Simulation summary

- InP4N7 (space group Pmn21), (010) surface, ending in In (out of InP2) over 2 N, 2 P (out of InP2) and 3 N: r2SCAN out-of-plane displacement of outer indium atoms (positive away from the slab centre) -0.17 Å
- tetragonal BeGeP<sub>2</sub> (space group I-42d), Al<sub>Ge</sub>, in the growth environment that most promotes this defect: r2SCAN with HSE06 band edges defect formation enthalpy with the Fermi energy at midgap 0.18 eV
- monoclinic V<sub>2</sub>HfO<sub>6</sub> (0 0 1) surface (space group C2/m), terminated by O over V: r2SCAN+U calculated band gap energy at the crystal face 1.16 eV
- tetragonal Au<sub>4</sub>Cr (1 0 1) surface (space group I4/m), terminated by a half layer of Cr over Au: r2SCAN surface energy σ 1.3 J/m²
- Sc(TeO3)F (space group #52), Sb replacing Te (SbTe): HSE06 charge-state transition level (-/+) referenced to the VBM 1.59 eV, charge-state transition level (-/+) under the CBM 3.01 eV
- RbSO2F (space group P21/m), (11-1) surface, ending in O over SF, from the bulk band edges: HSE06 IP 7.2 eV
- tetragonal ordered Mg<sub>0.5</sub>Cd<sub>0.5</sub>Te (space group I-42d): r2SCAN+rVV10 calculated minimum direct band gap with spin-orbit coupling 1.86 eV
- beta-potassium tetrahydridoborate, Ba<sub>K</sub>: r2SCAN with HSE06 band edges charge-state transition level (0/+) referenced to the VBM 6.17 eV, charge-state transition level (0/+) under the CBM 1.23 eV